Simulation summary

r2SCAN+rVV10 run on NaCu2Sn in R-3m finished: formation energy = 0.0 eV per atom
r²SCAN run on rhombohedral NpHfC2 in R-3m finished: formation energy = -0.6 eV per atom
r2SCAN+rVV10 run on monoclinic LaAlS3 in C2/c finished: formation energy = -1.9 eV per atom
r²SCAN run on In2Hf7N8 in P-6m2 finished: formation energy = -1.6 eV per atom
HSE run on triclinic Nb7Mo4ReO32 in P1 finished: formation energy = -2.3 eV per atom
r2SCAN+rVV10 run on MnHfVO8 in P-1 finished: formation energy = -2.3 eV per atom
LDA run on C54 TiGe2 finished: formation energy = -0.5 eV per atom
r²SCAN run on monoclinic LaAl4C3N in C2/m finished: formation energy = -0.6 eV per atom